Relaxed structures from a DFT study of Sc on Si's site next to Si on C's site in SiC (P63mc)

They can include metastable forms and reference structures, such as a clean host or a free molecule. Learned potentials proposed many of the starting structures, and made any amorphous part.

A periodic cell (C199ScSi200, net moment 1 μB), relaxed in r2SCAN:
400
Lattice="15.3893 0 0 -7.6947 13.3275 0 0 0 20.1545" pbc="T T T"
Si -0.001 0 -0.001
Si 6.155 0.002 0.001
Si 9.233 0.002 0.001
Si -1.539 2.667 -0.001
Si 1.538 2.666 -0.001
Si 4.618 2.665 0.001
Si 7.694 2.666 0
Si 10.771 2.665 0.001
Si -3.077 5.332 0.001
Si -0.001 5.332 0.001
Si 3.076 5.332 0.001
Si 6.156 5.331 0.001
Si 9.232 5.331 0.001
Si -4.616 7.997 -0.001
Si -1.539 7.997 0.001
Si 1.538 7.997 0.001
Si 4.615 7.997 -0.001
Si -6.156 10.662 -0.001
Si -3.078 10.661 -0.001
Si -0.001 10.661 0.001
Si 3.077 10.661 -0.001
Si 6.155 10.663 -0.001
C -0.001 0 1.886
C 3.076 -0.001 1.884
C 6.155 0.003 1.892
C 9.233 0.003 1.892
C 12.313 -0.001 1.884
C -1.539 2.666 1.886
C 1.537 2.666 1.886
C 4.618 2.665 1.892
C 7.694 2.666 1.892
C 10.77 2.665 1.892
C -3.077 5.332 1.889
C -0.001 5.332 1.889
C 3.076 5.332 1.889
C 6.157 5.33 1.892
C 9.231 5.33 1.892
C -4.616 7.997 1.886
C -1.539 7.997 1.889
C 1.538 7.997 1.889
C 4.615 7.997 1.886
C 7.694 7.999 1.884
C -6.157 10.663 1.886
C -3.078 10.661 1.886
C -0.001 10.661 1.889
C 3.077 10.661 1.886
C 6.156 10.663 1.886
Si -0.001 1.776 2.516
Si 3.074 1.775 2.513
Si 6.159 1.779 2.526
Si 9.229 1.779 2.526
Si 12.314 1.775 2.513
Si -1.539 4.443 2.519
Si 1.538 4.443 2.519
Si 4.614 4.444 2.517
Si 7.694 4.439 2.526
Si 10.774 4.444 2.517
Si -3.078 7.109 2.519
Si -0.001 7.108 2.52
Si 3.077 7.109 2.519
Si 6.156 7.112 2.513
Si 9.233 7.112 2.513
Si -4.618 9.774 2.516
Si -1.54 9.773 2.519
Si 1.539 9.773 2.519
Si 4.617 9.774 2.516
Si 7.694 9.775 2.517
Si -6.157 12.439 2.517
Si -3.082 12.438 2.513
Si -0.001 12.437 2.517
Si 3.081 12.438 2.513
Si 6.156 12.439 2.517
C -0.001 1.775 4.409
C 3.071 1.773 4.403
C 6.159 1.779 4.433
C 9.23 1.779 4.433
C 12.317 1.773 4.403
C -1.539 4.442 4.413
C 1.538 4.442 4.413
C 4.614 4.444 4.411
C 7.694 4.439 4.433
C 10.774 4.444 4.411
C -3.079 7.109 4.413
C -0.001 7.108 4.414
C 3.078 7.109 4.413
C 6.156 7.116 4.403
C 9.233 7.116 4.403
C -4.619 9.775 4.409
C -1.54 9.774 4.413
C 1.539 9.774 4.413
C 4.618 9.775 4.409
C 7.694 9.776 4.411
C -6.158 12.438 4.411
C -3.085 12.436 4.403
C -0.001 12.437 4.411
C 3.084 12.436 4.403
C 6.157 12.438 4.411
Si -0.001 -0.001 5.035
Si -1.536 2.664 5.033
Si 1.535 2.664 5.033
Si 4.602 2.663 5.023
Si 10.787 2.663 5.023
Si -3.076 5.333 5.038
Si -0.001 5.331 5.038
Si 3.075 5.333 5.038
Si 6.15 5.345 5.023
Si 9.238 5.345 5.023
Si -4.617 8.001 5.033
Si -1.54 7.997 5.038
Si 1.538 7.997 5.038
Si 4.616 8.001 5.033
Si 7.694 8.001 5.033
Si -6.157 10.663 5.035
Si -3.082 10.66 5.033
Si -0.001 10.66 5.038
Si 3.081 10.66 5.033
Si 6.156 10.663 5.035
Si -4.621 13.326 5.033
Si -1.549 13.317 5.023
Si 1.548 13.317 5.023
Si 4.62 13.326 5.033
Si 7.694 2.666 5.079
C -1.53 2.662 6.919
C 1.529 2.662 6.919
C 4.579 2.657 6.899
C 10.81 2.657 6.899
C -3.075 5.333 6.927
C -0.001 5.331 6.925
C 3.074 5.333 6.927
C 6.144 5.368 6.899
C 9.244 5.368 6.899
C -4.616 8.007 6.919
C -1.54 7.997 6.925
C 1.539 7.997 6.925
C 4.615 8.007 6.919
C 7.694 8.002 6.923
C -6.158 10.663 6.924
C -3.087 10.656 6.919
C -0.001 10.659 6.927
C 3.085 10.656 6.919
C 6.157 10.664 6.924
C -7.695 13.326 6.924
C -4.622 13.326 6.923
C -1.566 13.3 6.899
C 1.565 13.3 6.899
C 4.62 13.326 6.923
C 7.694 2.666 7.042
Si 7.694 0.743 7.531
Si 6.029 3.628 7.531
Si 9.36 3.628 7.531
Si 1.535 0.888 7.557
Si 4.609 0.885 7.554
Si 10.779 0.885 7.554
Si 13.853 0.888 7.557
Si -0.001 3.553 7.555
Si 3.05 3.555 7.56
Si 12.338 3.555 7.56
Si -1.536 6.222 7.558
Si 1.535 6.222 7.558
Si 4.602 6.243 7.56
Si 7.694 6.228 7.554
Si 10.786 6.243 7.56
Si -3.079 8.886 7.555
Si -0.001 8.882 7.558
Si 3.078 8.886 7.555
Si 6.154 8.889 7.557
Si 9.234 8.889 7.557
Si -4.62 11.548 7.557
Si -1.553 11.527 7.56
Si 1.551 11.527 7.56
Si 4.619 11.548 7.557
Si 7.694 11.551 7.557
Sc 7.694 2.666 9.334
C 7.694 0.59 9.386
C -0.001 3.557 9.448
C 5.897 3.704 9.386
C 9.491 3.704 9.386
C -3.076 8.884 9.448
C 3.075 8.884 9.448
C 1.534 0.887 9.453
C 4.617 0.889 9.451
C 10.772 0.889 9.451
C 13.855 0.887 9.453
C 3.016 3.554 9.451
C 12.372 3.554 9.451
C -1.533 6.224 9.452
C 1.532 6.224 9.452
C 7.694 6.219 9.451
C 4.586 6.273 9.451
C 10.802 6.273 9.451
C -0.001 8.878 9.452
C 6.155 8.891 9.453
C 9.234 8.891 9.453
C -4.622 11.548 9.453
C -1.57 11.498 9.451
C 1.569 11.498 9.451
C 4.62 11.548 9.453
C 7.694 11.551 9.453
Si -1.514 2.665 10.077
Si 1.513 2.665 10.077
Si 4.554 2.681 10.072
Si 10.834 2.681 10.072
Si -3.069 5.337 10.072
Si -0.001 5.332 10.074
Si 3.068 5.337 10.072
Si 6.111 5.378 10.072
Si 9.277 5.378 10.072
Si -4.605 8.019 10.077
Si -1.539 7.997 10.074
Si 1.538 7.997 10.074
Si 4.604 8.019 10.077
Si 7.694 8.002 10.076
Si -3.092 10.641 10.077
Si 3.091 10.641 10.077
Si -0.001 10.651 10.072
Si 6.158 10.664 10.078
Si 9.23 10.664 10.078
Si -4.622 13.325 10.076
Si -1.558 13.267 10.072
Si 1.557 13.267 10.072
Si 4.621 13.325 10.076
Si 7.694 13.325 10.078
Si 7.694 2.666 11.852
C -0.001 -0.001 11.969
C -1.511 2.666 11.968
C 1.51 2.666 11.968
C 4.521 2.668 11.966
C 10.868 2.669 11.966
C -3.071 5.336 11.965
C -0.001 5.334 11.965
C 3.07 5.336 11.965
C 6.105 5.413 11.966
C 9.283 5.413 11.966
C -4.603 8.022 11.968
C -1.537 7.996 11.965
C 1.536 7.996 11.965
C 4.602 8.022 11.968
C 7.694 8.01 11.969
C -3.093 10.638 11.968
C 3.092 10.638 11.968
C -6.158 10.663 11.969
C -0.001 10.654 11.965
C 6.156 10.663 11.969
C -1.585 13.244 11.966
C 1.584 13.244 11.966
C -4.628 13.322 11.969
C 4.627 13.322 11.969
Si 5.938 1.652 12.629
Si 9.45 1.652 12.629
Si -0.001 1.775 12.604
Si 3.022 1.776 12.6
Si 12.366 1.776 12.6
Si -1.534 4.443 12.596
Si 1.533 4.443 12.596
Si 4.604 4.45 12.601
Si 10.784 4.45 12.601
Si 7.694 4.694 12.629
Si -3.075 7.113 12.596
Si -0.001 7.108 12.594
Si 3.074 7.113 12.596
Si 6.129 7.157 12.6
Si 9.259 7.157 12.6
Si -4.619 9.775 12.604
Si -1.542 9.769 12.596
Si 1.541 9.769 12.596
Si 4.618 9.775 12.604
Si 7.694 9.781 12.598
Si -6.163 12.436 12.598
Si -3.107 12.393 12.6
Si -0.001 12.425 12.601
Si 3.106 12.393 12.6
Si 6.161 12.436 12.598
C -0.001 1.775 14.499
C 3.064 1.775 14.498
C 6.124 1.76 14.515
C 9.264 1.76 14.515
C 12.324 1.775 14.498
C -1.538 4.443 14.494
C 1.537 4.442 14.494
C 4.616 4.443 14.499
C 10.772 4.443 14.499
C 7.694 4.479 14.515
C -3.078 7.11 14.494
C -0.001 7.108 14.492
C 3.077 7.11 14.494
C 6.151 7.121 14.498
C 9.237 7.121 14.498
C -4.619 9.775 14.499
C -1.54 9.773 14.494
C 1.539 9.773 14.494
C 4.618 9.775 14.499
C 7.694 9.777 14.495
C -6.159 12.438 14.495
C -3.087 12.43 14.498
C -0.001 12.439 14.499
C 3.086 12.43 14.498
C 6.158 12.438 14.495
Si -0.001 -0.001 15.119
Si -1.534 2.667 15.122
Si 1.533 2.667 15.122
Si 4.599 2.667 15.129
Si 7.694 2.666 15.079
Si 10.79 2.667 15.129
Si -3.076 5.333 15.117
Si -0.001 5.332 15.116
Si 3.075 5.333 15.117
Si 6.146 5.346 15.129
Si 9.243 5.346 15.129
Si -4.614 8.001 15.122
Si -1.539 7.996 15.116
Si 1.538 7.996 15.116
Si 4.613 8.001 15.122
Si 7.694 8.003 15.12
Si -6.157 10.663 15.119
Si -3.08 10.658 15.122
Si -0.001 10.66 15.117
Si 3.079 10.658 15.122
Si 6.156 10.663 15.119
Si -4.623 13.325 15.12
Si -1.548 13.312 15.129
Si 1.546 13.312 15.129
Si 4.622 13.325 15.12
C -0.001 0 17.008
C 3.076 0 17.008
C 12.312 0 17.008
C -1.538 2.667 17.01
C 1.537 2.667 17.01
C 4.611 2.667 17.013
C 7.694 2.666 16.984
C 10.777 2.667 17.013
C -3.077 5.332 17.008
C -0.001 5.332 17.006
C 3.076 5.332 17.008
C 6.152 5.335 17.013
C 9.236 5.335 17.013
C -4.615 7.997 17.01
C -1.539 7.997 17.006
C 1.538 7.997 17.006
C 4.614 7.997 17.01
C 7.694 7.998 17.008
C -6.157 10.663 17.008
C -3.078 10.661 17.01
C -0.001 10.661 17.008
C 3.077 10.661 17.01
C 6.155 10.663 17.008
C -1.541 13.323 17.013
C 1.54 13.323 17.013
Si 1.537 0.889 17.637
Si 4.615 0.888 17.639
Si 7.694 0.89 17.631
Si 10.774 0.888 17.639
Si 13.851 0.889 17.637
Si -0.001 3.556 17.639
Si 3.075 3.557 17.641
Si 6.156 3.554 17.631
Si 9.232 3.554 17.631
Si 12.314 3.556 17.641
Si -1.538 6.221 17.637
Si 1.537 6.221 17.637
Si 4.613 6.221 17.641
Si 7.694 6.222 17.639
Si 10.775 6.221 17.641
Si -3.077 8.885 17.639
Si -0.001 8.884 17.637
Si 3.076 8.885 17.639
Si 6.154 8.886 17.637
Si 9.234 8.886 17.637
Si -4.617 11.55 17.637
Si -1.539 11.548 17.641
Si 1.538 11.548 17.641
Si 4.616 11.55 17.637
Si 7.694 11.551 17.637
C 1.538 0.889 19.531
C 4.616 0.889 19.533
C 7.694 0.891 19.53
C 10.772 0.889 19.533
C 13.85 0.889 19.531
C -0.001 3.556 19.532
C 3.077 3.555 19.535
C 6.157 3.553 19.53
C 9.231 3.553 19.53
C 12.311 3.555 19.535
C -1.539 6.22 19.532
C 1.538 6.22 19.532
C 4.616 6.22 19.535
C 7.694 6.22 19.533
C 10.772 6.22 19.535
C -3.077 8.885 19.532
C -0.001 8.885 19.532
C 3.076 8.885 19.532
C 6.154 8.886 19.531
C 9.234 8.886 19.531
C -4.617 11.55 19.531
C -1.539 11.551 19.535
C 1.538 11.551 19.535
C 4.616 11.55 19.531
C 7.694 11.551 19.531
Si 3.076 0 20.152
Si 12.312 0 20.152
Si 7.694 7.998 20.152
